Simulation summary

PBEsol run on PdNi3SiGe3 in Pm finished: density of states within about 0.2 eV of the Fermi level = 0.306 states/eV per atom
PBEsol run on AuAg7InGa in Pm finished: density of states within about 0.2 eV of the Fermi level = 0.272 states/eV per atom
LDA run on AgDyS2 in R-3m finished: density of states within about 0.2 eV of the Fermi level = 3.629 states/eV per atom, mean Fermi velocity = 0.192 10⁵ m/s, spin polarisation near the Fermi level = -99.81 %, largest spin moment on one atom = 4.749 μB
PBE run on Fe4Co3Pd in Im-3m, +3% uniaxial strain along [111] finished: density of states within about 0.2 eV of the Fermi level = 0.990 states/eV per atom, spin polarisation near the Fermi level = -70.66 %, largest spin moment on one atom = 2.789 μB
r2SCAN run on W6PtAl in Pm-3 finished: density of states within about 0.2 eV of the Fermi level = 0.378 states/eV per atom
r2SCAN run on Mg6LuSc in P-6m2, +5.4% shear strain between [11-20] and [0001] finished: density of states within about 0.2 eV of the Fermi level = 0.789 states/eV per atom
WC run on TiNbN2 in P4/mmm finished: density of states within about 0.2 eV of the Fermi level = 0.460 states/eV per atom, mean Fermi velocity = 7.771 10⁵ m/s
PBE run on Ti2CS2 in I4/mmm, at 8 GPa (remark: doubtful) finished: density of states within about 0.2 eV of the Fermi level = 0.296 states/eV per atom
PBE run on TaPtSe2Te2 in P3m1 finished: density of states within about 0.2 eV of the Fermi level = 0.450 states/eV per atom
PBE run on TiMoRhCo in Pmmm, at 7.5 GPa finished: density of states within about 0.2 eV of the Fermi level = 1.096 states/eV per atom, mean Fermi velocity = 3.839 10⁵ m/s
PBEsol run on CuO (copper monoxide) in P42/mmc, +0.75% biaxial strain in the (001) plane finished: density of states within about 0.2 eV of the Fermi level = 0.557 states/eV per atom, mean Fermi velocity = 2.974 10⁵ m/s
r2SCAN run on VMoN2 in P3m1 finished: density of states within about 0.2 eV of the Fermi level = 0.393 states/eV per atom
PBE run on HfZrCN in P21/m, +3.38% shear strain between [100] and [010] finished: density of states within about 0.2 eV of the Fermi level = 0.254 states/eV per atom
PBEsol run on NiCdIn8 in C222 finished: density of states within about 0.2 eV of the Fermi level = 0.434 states/eV per atom
PBE run on TaSe2 (tantalum(IV) selenide), 2D sheet finished: density of states within about 0.2 eV of the Fermi level = 0.810 states/eV per atom
WC run on Ti2NbTaSi4 in Pmmm, +1.6% biaxial strain in the (010) plane, other dimensions held finished: density of states within about 0.2 eV of the Fermi level = 0.560 states/eV per atom
LDA run on ordered Hf0.5Ti0.5Ge in Cmmm finished: density of states within about 0.2 eV of the Fermi level = 0.462 states/eV per atom
PBEsol run on BaPd2As2 in C2/m finished: density of states within about 0.2 eV of the Fermi level = 0.471 states/eV per atom
PBEsol run on ordered Ta0.4Nb0.6N in P-6m2, +1.2% biaxial strain in the (0001) plane (remark: doubtful) finished: density of states within about 0.2 eV of the Fermi level = 0.091 states/eV per atom
PBE run on V3C2F in P-4m2, on the lattice of Ti3C2F finished: density of states within about 0.2 eV of the Fermi level = 0.945 states/eV per atom, spin polarisation near the Fermi level = 49.65 %, largest spin moment on one atom = 0.911 μB
PBE run on LiYInP2 in Pmmm, on the lattice of LiYAgP2 (remark: doubtful: the k-mesh, or the interpolation on it, may be too coarse) finished: density of states within about 0.2 eV of the Fermi level = 0.340 states/eV per atom
PBE run on AlVC2 in P3m1, +2% biaxial strain in the (0001) plane finished: density of states within about 0.2 eV of the Fermi level = 0.285 states/eV per atom
r2SCAN run on LaGe2 (lanthanum digermanide) in P6/mmm finished: density of states within about 0.2 eV of the Fermi level = 0.652 states/eV per atom, mean Fermi velocity = 5.825 10⁵ m/s
PBE run on Ta2MoRu3Si3 in Amm2 (remark: doubtful: the average over energy may be far from the value at the Fermi level itself, and can even change the other way) finished: density of states within about 0.2 eV of the Fermi level = 0.682 states/eV per atom